Relaxed structures from a DFT study of interstitial Be at the 90° Shockley partial in Si (Fd-3m)

They can include metastable forms and reference structures, such as a clean host or a free molecule. Learned potentials proposed many of the starting structures, and made any amorphous part.

The defect in the dipole's cell (BeSi576, charge +1, net moment 1 μB), relaxed in r2SCAN:
577
Lattice="18.8433 -18.9121 -0.0004 21.0148 18.9121 -0.0003 0 0 15.3992" pbc="T T T"
Si 16.5 -15.394 0.031
Si 16.421 -13.029 0.016
Si 23.075 -12.993 0.038
Si 18.643 -12.23 0.02
Si 25.248 -12.156 0.041
Si 11.921 -9.872 0.015
Si 25.224 -9.822 0.002
Si 7.479 -6.646 0.044
Si 9.713 -5.792 0.038
Si 35.517 0.326 -0.002
Si 35.287 2.697 0.021
Si 32.922 6.633 0.023
Si 26.195 6.703 -0.001
Si 26.246 9.076 0.012
Si 21.791 9.838 -0.002
Si 28.486 9.873 0.036
Si 15.188 12.144 0.05
Si 21.774 12.196 0.021
Si 17.366 12.957 0.026
Si 23.983 12.996 0.032
Si 19.452 16.145 0.049
Si 20.997 -16.157 0.066
Si 9.707 -3.375 0.059
Si 31.791 -2.856 0.118
Si 5.085 -2.745 0.085
Si 37.853 -0.427 0.053
Si 2.494 0.401 0.127
Si 8.64 2.9 0.127
Si 30.621 3.426 0.109
Si 4.33 3.567 0.083
Si 30.67 5.828 0.063
Si 17.297 15.303 0.066
Si 23.895 15.354 0.059
Si 4.75 -0.391 0.224
Si 9.094 0.622 0.52
Si 31.17 -0.612 0.578
Si 11.359 0.627 1.425
Si 28.971 -0.636 1.595
Si 15.735 -0.406 1.714
Si 13.153 -3.483 1.826
Si 15.452 -2.753 1.834
Si 22.357 -0.394 1.845
Si 17.993 0.38 1.797
Si 18.266 2.728 1.842
Si 11.765 2.911 1.791
Si 13.979 3.595 1.818
Si 13.078 -13.033 1.948
Si 15.306 -12.227 1.941
Si 15.289 -9.855 1.917
Si 21.938 -9.855 1.924
Si 28.518 -9.792 1.887
Si 17.521 -9.069 1.915
Si 10.813 -9.036 1.946
Si 24.134 -9.047 1.924
Si 30.741 -6.782 1.893
Si 17.559 -6.706 1.883
Si 24.157 -6.707 1.897
Si 13.089 -5.866 1.876
Si 19.792 -5.914 1.887
Si 26.361 -5.94 1.885
Si 19.899 -3.555 1.859
Si 26.414 -3.608 1.87
Si 28.621 -2.926 1.862
Si 22.134 -2.747 1.869
Si 24.59 0.418 1.852
Si 24.923 2.761 1.888
Si 20.499 3.533 1.865
Si 27.209 3.528 1.916
Si 14.042 5.935 1.86
Si 20.622 5.888 1.887
Si 27.306 5.897 1.924
Si 16.254 6.684 1.878
Si 22.847 6.698 1.903
Si 9.679 6.803 1.873
Si 16.288 9.024 1.912
Si 22.899 9.059 1.922
Si 11.902 9.813 1.888
Si 18.488 9.82 1.914
Si 25.125 9.858 1.937
Si 18.47 12.169 1.937
Si 20.659 12.988 1.943
Si 17.671 -16.161 1.959
Si 19.871 -15.361 1.98
Si 19.771 -13.006 1.951
Si 21.97 -12.208 1.956
Si 10.833 -6.629 1.951
Si 32.923 -5.986 1.965
Si 6.326 -5.876 1.97
Si 32.875 -3.65 2.018
Si 6.261 -3.507 1.999
Si 35.01 -2.784 1.972
Si 8.481 -2.648 2.018
Si 1.409 -0.407 2.019
Si 34.586 -0.442 2.037
Si 39.006 0.393 1.952
Si 31.927 2.672 2.016
Si 5.43 2.77 2.02
Si 34.159 3.506 1.961
Si 7.558 3.665 2.038
Si 7.5 5.996 1.973
Si 29.567 6.654 1.979
Si 29.6 9.051 1.963
Si 25.117 12.225 1.956
Si 20.571 15.345 1.965
Si 22.759 16.149 1.982
Si 5.814 0.425 2.175
Si 8.092 -0.31 2.376
Si 32.311 0.336 2.36
Si 12.369 -0.309 3.424
Si 28.05 0.323 3.596
Si 14.658 0.398 3.61
Si 12.032 -2.653 3.742
Si 19.067 -0.413 3.737
Si 25.753 -0.396 3.705
Si 14.981 2.744 3.736
Si 10.764 3.763 3.741
Si 18.638 -9.848 3.845
Si 14.17 -9.059 3.841
Si 20.854 -9.054 3.847
Si 27.423 -9.043 3.817
Si 14.201 -6.678 3.807
Si 20.889 -6.696 3.818
Si 27.433 -6.723 3.813
Si 29.653 -6.041 3.815
Si 16.456 -5.914 3.805
Si 23.105 -5.89 3.821
Si 29.665 -3.736 3.801
Si 16.555 -3.551 3.768
Si 23.21 -3.535 3.798
Si 18.817 -2.764 3.783
Si 25.433 -2.741 3.792
Si 21.317 0.397 3.775
Si 35.795 0.412 3.843
Si 21.582 2.747 3.791
Si 28.377 2.676 3.798
Si 17.203 3.524 3.767
Si 23.832 3.553 3.81
Si 17.315 5.878 3.8
Si 23.951 5.914 3.827
Si 10.771 6.069 3.787
Si 12.989 6.748 3.792
Si 19.531 6.673 3.809
Si 26.198 6.701 3.843
Si 19.582 9.025 3.829
Si 12.997 9.071 3.818
Si 15.204 9.817 3.836
Si 21.788 9.841 3.845
Si 20.992 -16.155 3.916
Si 16.556 -15.355 3.891
Si 16.454 -12.995 3.87
Si 23.074 -12.993 3.89
Si 18.668 -12.208 3.874
Si 25.248 -12.156 3.893
Si 11.93 -9.857 3.87
Si 25.224 -9.822 3.854
Si 7.479 -6.642 3.891
Si 9.714 -5.792 3.888
Si 9.706 -3.375 3.909
Si 5.088 -2.741 3.931
Si 38.02 -0.407 3.902
Si 35.361 2.755 3.884
Si 30.715 3.392 3.92
Si 4.328 3.567 3.934
Si 30.707 5.809 3.898
Si 32.946 6.655 3.878
Si 26.248 9.075 3.86
Si 28.486 9.878 3.88
Si 15.192 12.148 3.868
Si 21.774 12.2 3.863
Si 17.371 12.965 3.855
Si 23.982 13.002 3.879
Si 17.295 15.315 3.867
Si 23.898 15.36 3.903
Si 19.461 16.144 3.887
Si 31.806 -2.887 3.968
Si 2.482 0.401 3.962
Si 8.637 2.903 3.977
Si 4.742 -0.388 4.066
Si 31.38 -0.612 4.417
Si 9.092 0.625 4.369
Si 11.354 0.628 5.275
Si 29.143 -0.576 5.44
Si 15.731 -0.406 5.562
Si 17.989 0.382 5.644
Si 11.763 2.911 5.641
Si 28.521 -9.784 5.741
Si 17.567 -6.698 5.736
Si 13.089 -5.864 5.728
Si 19.802 -5.906 5.74
Si 26.389 -5.907 5.738
Si 26.466 -3.568 5.722
Si 13.152 -3.482 5.677
Si 19.913 -3.548 5.712
Si 28.685 -2.857 5.707
Si 15.451 -2.752 5.684
Si 22.153 -2.74 5.722
Si 22.44 -0.394 5.681
Si 24.719 0.401 5.666
Si 18.266 2.731 5.69
Si 24.954 2.753 5.717
Si 20.498 3.536 5.711
Si 27.242 3.503 5.715
Si 13.976 3.595 5.668
Si 14.041 5.936 5.711
Si 20.62 5.891 5.733
Si 16.251 6.688 5.727
Si 22.846 6.7 5.748
Si 9.681 6.809 5.726
Si 11.902 9.833 5.747
Si 17.688 -16.153 5.828
Si 19.885 -15.353 5.841
Si 13.102 -13.012 5.804
Si 19.781 -12.997 5.808
Si 15.326 -12.211 5.796
Si 21.98 -12.198 5.811
Si 15.299 -9.843 5.771
Si 21.95 -9.843 5.778
Si 17.53 -9.06 5.768
Si 10.815 -9.032 5.798
Si 24.148 -9.03 5.777
Si 30.747 -6.756 5.757
Si 24.18 -6.685 5.75
Si 10.832 -6.626 5.803
Si 32.951 -6.017 5.804
Si 6.325 -5.874 5.817
Si 32.931 -3.694 5.835
Si 6.259 -3.505 5.848
Si 35.061 -2.805 5.792
Si 34.845 -0.436 5.778
Si 39.07 0.406 5.836
Si 34.204 3.532 5.821
Si 27.319 5.882 5.752
Si 7.502 6.001 5.825
Si 29.573 6.659 5.796
Si 16.286 9.029 5.756
Si 22.898 9.06 5.768
Si 29.601 9.055 5.798
Si 18.492 9.81 5.751
Si 25.124 9.86 5.782
Si 18.48 12.154 5.76
Si 25.116 12.226 5.802
Si 20.665 12.984 5.789
Si 20.584 15.339 5.802
Si 22.769 16.149 5.83
Si 8.479 -2.647 5.867
Si 1.451 -0.402 5.889
Si 31.984 2.698 5.869
Si 5.43 2.773 5.871
Si 7.558 3.668 5.889
Si 5.811 0.426 6.021
Si 32.663 0.403 6.056
Si 8.089 -0.309 6.222
Si 12.365 -0.308 7.273
Si 14.655 0.398 7.458
Si 28.185 0.35 7.491
Si 16.555 -3.55 7.616
Si 23.234 -3.525 7.649
Si 18.817 -2.763 7.628
Si 12.029 -2.652 7.592
Si 25.468 -2.725 7.648
Si 19.08 -0.412 7.569
Si 25.843 -0.389 7.572
Si 21.338 0.397 7.591
Si 14.982 2.743 7.584
Si 21.591 2.749 7.629
Si 28.368 2.709 7.635
Si 17.203 3.528 7.615
Si 23.844 3.549 7.638
Si 10.763 3.762 7.592
Si 17.315 5.883 7.649
Si 10.771 6.068 7.638
Si 12.988 6.747 7.642
Si 16.445 -13.01 7.728
Si 23.085 -12.981 7.743
Si 18.663 -12.214 7.73
Si 25.259 -12.138 7.745
Si 11.93 -9.859 7.722
Si 18.638 -9.852 7.698
Si 25.242 -9.799 7.706
Si 14.167 -9.061 7.692
Si 20.855 -9.052 7.699
Si 27.442 -9.008 7.67
Si 14.201 -6.679 7.659
Si 20.897 -6.693 7.669
Si 27.466 -6.676 7.669
Si 7.476 -6.642 7.738
Si 16.455 -5.914 7.654
Si 23.117 -5.881 7.672
Si 29.685 -5.948 7.678
Si 9.711 -5.79 7.738
Si 29.715 -3.61 7.678
Si 35.831 0.369 7.71
Si 30.671 3.444 7.724
Si 30.697 5.842 7.718
Si 23.955 5.911 7.666
Si 19.533 6.675 7.658
Si 26.202 6.694 7.674
Si 32.941 6.652 7.725
Si 19.582 9.027 7.678
Si 12.998 9.072 7.669
Si 26.248 9.071 7.7
Si 15.208 9.808 7.69
Si 21.79 9.839 7.694
Si 28.485 9.877 7.721
Si 15.204 12.137 7.723
Si 21.776 12.196 7.713
Si 17.395 12.919 7.688
Si 23.984 12.998 7.73
Si 17.35 15.251 7.669
Si 19.491 16.133 7.731
Si 21.006 -16.15 7.774
Si 16.542 -15.371 7.758
Si 9.702 -3.373 7.76
Si 31.927 -2.901 7.789
Si 5.088 -2.743 7.784
Si 38.057 -0.416 7.771
Si 2.515 0.408 7.827
Si 35.345 2.711 7.757
Si 8.636 2.902 7.827
Si 4.338 3.576 7.788
Si 23.898 15.356 7.755
Si 4.761 -0.388 7.924
Si 32.281 -0.608 8.126
Si 9.084 0.623 8.221
Si 11.35 0.626 9.126
Si 15.736 -0.405 9.405
Si 13.151 -3.482 9.526
Si 15.45 -2.752 9.531
Si 22.422 -0.393 9.509
Si 17.996 0.383 9.479
Si 24.69 0.406 9.489
Si 18.271 2.732 9.535
Si 11.763 2.908 9.49
Si 13.978 3.591 9.516
Si 15.271 -12.272 9.646
Si 15.271 -9.884 9.62
Si 21.956 -9.837 9.628
Si 28.522 -9.782 9.59
Si 17.508 -9.086 9.617
Si 10.81 -9.033 9.647
Si 24.156 -9.016 9.627
Si 30.74 -6.751 9.608
Si 17.554 -6.716 9.584
Si 24.195 -6.668 9.602
Si 13.087 -5.864 9.577
Si 19.791 -5.916 9.586
Si 26.408 -5.873 9.595
Si 19.906 -3.555 9.556
Si 26.503 -3.525 9.588
Si 35.175 -2.94 9.627
Si 28.728 -2.765 9.607
Si 22.147 -2.743 9.563
Si 34.822 -0.632 9.557
Si 29.006 -0.421 9.571
Si 24.939 2.757 9.56
Si 20.505 3.537 9.554
Si 27.218 3.521 9.56
Si 14.044 5.931 9.557
Si 20.623 5.893 9.581
Si 27.308 5.893 9.596
Si 16.253 6.686 9.579
Si 22.852 6.696 9.594
Si 29.562 6.666 9.637
Si 9.681 6.811 9.575
Si 16.289 9.028 9.613
Si 22.899 9.057 9.618
Si 29.595 9.058 9.644
Si 11.9 9.835 9.594
Si 18.495 9.807 9.606
Si 25.126 9.852 9.63
Si 18.485 12.149 9.622
Si 20.67 12.976 9.642
Si 17.69 -16.161 9.684
Si 19.886 -15.352 9.694
Si 19.783 -12.997 9.66
Si 21.983 -12.193 9.662
Si 10.83 -6.627 9.652
Si 32.953 -6.06 9.676
Si 6.324 -5.88 9.67
Si 32.998 -3.738 9.689
Si 6.256 -3.509 9.702
Si 8.476 -2.648 9.72
Si 1.47 -0.405 9.744
Si 39.099 0.402 9.695
Si 31.734 2.677 9.709
Si 5.434 2.773 9.724
Si 34.077 3.382 9.671
Si 7.561 3.669 9.74
Si 34.046 5.8 9.652
Si 7.504 6.002 9.675
Si 25.115 12.221 9.654
Si 20.586 15.329 9.66
Si 22.77 16.145 9.684
Si 5.808 0.425 9.886
Si 31.199 0.376 9.95
Si 8.087 -0.31 10.081
Be 32.782 -1.169 10.233
Si 12.371 -0.309 11.121
Si 14.663 0.398 11.304
Si 12.03 -2.652 11.441
Si 19.07 -0.413 11.41
Si 21.322 0.398 11.429
Si 27.878 0.41 11.438
Si 14.985 2.742 11.432
Si 10.765 3.76 11.44
Si 18.625 -9.866 11.545
Si 14.157 -9.072 11.539
Si 20.844 -9.061 11.545
Si 27.444 -9.004 11.518
Si 14.196 -6.687 11.506
Si 20.884 -6.703 11.516
Si 27.472 -6.669 11.52
Si 16.449 -5.92 11.502
Si 23.101 -5.89 11.519
Si 29.693 -5.94 11.533
Si 16.552 -3.554 11.462
Si 29.743 -3.594 11.537
Si 23.208 -3.537 11.496
Si 18.812 -2.766 11.472
Si 25.43 -2.732 11.501
Si 25.649 -0.381 11.468
Si 35.775 0.321 11.507
Si 21.587 2.748 11.478
Si 28.272 2.745 11.523
Si 17.208 3.525 11.463
Si 23.84 3.55 11.491
Si 17.318 5.88 11.5
Si 23.954 5.911 11.518
Si 10.773 6.066 11.485
Si 12.991 6.74 11.486
Si 19.535 6.677 11.511
Si 26.202 6.692 11.532
Si 19.581 9.031 11.537
Si 13.001 9.062 11.511
Si 15.208 9.806 11.549
Si 21.791 9.837 11.547
Si 21.004 -16.154 11.625
Si 16.501 -15.397 11.595
Si 16.423 -13.034 11.573
Si 23.085 -12.982 11.592
Si 18.644 -12.228 11.575
Si 25.259 -12.138 11.593
Si 11.921 -9.872 11.567
Si 25.244 -9.797 11.555
Si 7.478 -6.649 11.59
Si 9.711 -5.791 11.588
Si 9.704 -3.374 11.609
Si 5.083 -2.746 11.638
Si 38.023 -0.425 11.586
Si 35.298 2.66 11.587
Si 30.573 3.49 11.608
Si 4.337 3.574 11.638
Si 30.654 5.869 11.587
Si 32.914 6.633 11.572
Si 26.247 9.068 11.554
Si 28.486 9.868 11.577
Si 15.203 12.135 11.606
Si 21.773 12.195 11.571
Si 17.399 12.901 11.561
Si 23.982 12.995 11.583
Si 17.357 15.225 11.584
Si 23.892 15.354 11.612
Si 19.489 16.129 11.588
Si 31.956 -2.882 11.667
Si 2.49 0.401 11.701
Si 8.64 2.9 11.677
Si 4.746 -0.392 11.787
Si 9.093 0.622 12.071
Si 32.495 -0.585 12.281
Si 11.359 0.627 12.975
Si 34.683 -0.597 13.345
Si 15.738 -0.406 13.255
Si 17.999 0.38 13.331
Si 11.767 2.91 13.339
Si 28.522 -9.79 13.435
Si 30.748 -6.778 13.445
Si 17.547 -6.722 13.432
Si 24.178 -6.68 13.447
Si 13.087 -5.866 13.425
Si 19.781 -5.923 13.434
Si 26.388 -5.889 13.439
Si 19.891 -3.562 13.405
Si 13.153 -3.483 13.374
Si 26.477 -3.543 13.425
Si 15.451 -2.753 13.38
Si 22.124 -2.749 13.412
Si 22.344 -0.395 13.377
Si 28.862 -0.423 13.371
Si 24.57 0.421 13.38
Si 18.271 2.729 13.386
Si 24.909 2.764 13.434
Si 20.505 3.534 13.407
Si 13.981 3.591 13.366
Si 14.045 5.931 13.407
Si 20.624 5.891 13.434
Si 16.255 6.683 13.43
Si 22.852 6.694 13.447
Si 9.682 6.805 13.421
Si 11.904 9.815 13.433
Si 17.667 -16.169 13.52
Si 19.869 -15.363 13.535
Si 19.772 -13.007 13.503
Si 15.257 -12.282 13.489
Si 21.973 -12.202 13.508
Si 15.263 -9.893 13.466
Si 21.946 -9.846 13.473
Si 17.501 -9.093 13.464
Si 10.809 -9.037 13.495
Si 24.146 -9.027 13.474
Si 10.83 -6.63 13.5
Si 32.937 -6.012 13.535
Si 6.326 -5.883 13.52
Si 35.115 -2.891 13.493
Si 28.695 -2.785 13.454
Si 31.679 2.66 13.549
Si 34.038 3.365 13.504
Si 27.189 3.534 13.465
Si 34.03 5.787 13.492
Si 27.295 5.902 13.472
Si 7.504 5.998 13.522
Si 29.554 6.662 13.524
Si 16.289 9.024 13.469
Si 22.9 9.056 13.471
Si 29.593 9.055 13.511
Si 18.491 9.813 13.471
Si 25.127 9.852 13.483
Si 18.475 12.158 13.503
Si 25.116 12.22 13.505
Si 20.661 12.982 13.5
Si 20.57 15.337 13.526
Si 22.757 16.146 13.542
Si 32.95 -3.682 13.612
Si 6.259 -3.512 13.551
Si 8.479 -2.649 13.569
Si 1.403 -0.411 13.608
Si 38.993 0.383 13.564
Si 5.436 2.77 13.572
Si 7.562 3.666 13.588
Si 5.819 0.425 13.731
Si 31.041 0.365 13.807
Si 8.094 -0.311 13.928
Si 12.374 -0.309 14.972
Si 14.666 0.398 15.157
Si 16.55 -3.555 15.314
Si 23.19 -3.547 15.341
Si 18.81 -2.767 15.327
Si 12.033 -2.652 15.291
Si 25.407 -2.749 15.342
Si 19.055 -0.414 15.276
Si 25.581 -0.395 15.312
Si 21.296 0.399 15.309
Si 27.794 0.372 15.272
Si 14.985 2.743 15.284
Si 21.577 2.748 15.339
Si 17.209 3.521 15.314
Si 10.765 3.761 15.29
Si 10.772 6.067 15.335
Si 12.991 6.741 15.337
Si 18.623 -9.867 15.392
Si 14.16 -9.07 15.387
Si 20.84 -9.066 15.393
Si 27.421 -9.044 15.363
Si 14.197 -6.686 15.354
Si 20.877 -6.708 15.364
Si 27.428 -6.724 15.36
Si 29.648 -6.046 15.359
Si 16.45 -5.919 15.352
Si 23.091 -5.9 15.367
Si 29.668 -3.739 15.359
Si 28.287 2.701 15.395
Si 23.827 3.557 15.362
Si 17.319 5.876 15.35
Si 23.949 5.916 15.378
Si 19.535 6.672 15.363
Si 19.582 9.026 15.39
Si 12.999 9.062 15.361
Si 15.203 9.813 15.397
